Computed values

MnFe2Ge3 in Cmmm, (010) surface / r2SCAN / surface energy 1.3 J/m2
Hg8Bi (110) in P-1, triclinic / r²SCAN+rVV10 / surface energy 0.5 J/m2
spinel CoCr2O4 (100) in Fd-3m, cubic / r2SCAN (remark: may be polar) / surface energy 1.8 J/m2
MgIn2N2 (10-14) in R-3m, rhombohedral / r2SCAN / surface energy 0.9 J/m2